{"formula": "Sc2Se2Te", "case": "free-standing 2D crystal, biaxial in-plane strain ε = +3.6%", "xc": "PBE+SOC", "electron effective mass [m₀]": 1.14}
{"formula": "ordered SrHf0.5Ti0.5O3", "sg": "Amm2", "case": "starting from the Amm2 structure", "xc": "DFT-PBEsol", "Debye temperature from elastic constants [K]": 481.9}